DFT results

Calculations on a sheet of ZrTiTe4 (P2/m) (1 layer) with MACE-MPA-0 (machine-learned potential) (remark: doubtful: it includes the strain energy of another functional's geometry) yield an E_form of -0.79 eV/atom.
Calculations on ordered Mg0.2Zn0.8O (No. 160) with GGA-PBEsol yield an E_form of -1.72 eV/atom.
When CuInTe2 (I-42d) is measured, the formation enthalpy is -107.1 kJ/mol, or -0.2775 eV/atom. With GGA-PBE, we obtain for CuInTe2 (P3m1) an E_form of -0.22 eV/atom.
With GGA-PBE, we obtain for Ni3Ru5Ge2Si2 (No. 6) (remark: doubtful: it includes the strain energy of another functional's geometry) an E_form of -0.22 eV/atom.
With GGA-PBEsol, we obtain for Ta4Nb2AsPC4 (No. 8) an E_form of -0.20 eV/atom.
With PET-OMat-S (machine-learned potential), we obtain for Mg4Zn3CdTe8 (No. 160) an E_form of -0.66 eV/atom.
With PET-MAD-S 1.6 (machine-learned potential), we obtain for ordered GaP0.5As0.5 (No. 156) an E_form of -0.46 eV/atom.
Calculations on a freestanding sheet of NbMo2S6 (No. 8) (1 layer thick) with PET-OMAD-S (machine-learned potential) (remark: doubtful: it includes the strain energy of another functional's geometry) yield an E_form of -1.03 eV/atom.